{"compound": "As7 F48 In8 Sc1", "space_group": "#148", "method": "HISS", "theoretical band gap by HISS [eV]": 2.59}
{"compound": "Ba3 Ga2 O6", "space_group": "#15", "method": "HISS", "theoretical band gap by HISS [eV]": 5.30, "theoretical excess of the least direct gap over the band gap by HISS [eV]": 0.00}